Calculated properties

According to r2SCAN, CsC4O2N2H3S in No. 12 has a calculated hydrostatic deformation potential of the lowest direct gap (dE/d ln V) of 2.26 eV and a bulk modulus of 10.0 GPa. According to r2SCAN, wurtzite GaP in P63mc has a calculated hydrostatic deformation potential of the lowest direct gap (dE/d ln V) of -3.04 eV and a bulk modulus of 87.4 GPa. As measured, GaP (zincblende, F-43m) has a bulk modulus of 88.7 GPa. According to r2SCAN, Y3BO6 in Cmc21 has a calculated hydrostatic deformation potential of the lowest direct gap (dE/d ln V) of 1.01 eV and a bulk modulus of 146 GPa. According to r2SCAN+rVV10, C6H8BaN6O8 in No. 2 has a calculated hydrostatic deformation potential of the lowest direct gap (dE/d ln V) of 2.76 eV and a bulk modulus of 24.1 GPa. According to r2SCAN+rVV10, C4H7CdIN2OS2 in P21/c has a calculated hydrostatic deformation potential of the lowest direct gap (dE/d ln V) of 0.52 eV and a bulk modulus of 14.1 GPa. According to r2SCAN, BaZn3(CO3)4 in R32 has a calculated hydrostatic deformation potential of the lowest direct gap (dE/d ln V) of -3.90 eV and a bulk modulus of 103 GPa. At the r2SCAN level, LuBiO4 in No. 14 shows a calculated hydrostatic deformation potential of the lowest direct gap (dE/d ln V) of 0.54 eV and a bulk modulus of 95.4 GPa. According to r2SCAN+rVV10, struvite-type TlMgAsO4·6H2O has a calculated hydrostatic deformation potential of the lowest direct gap (dE/d ln V) of -3.72 eV and a bulk modulus of 46.6 GPa.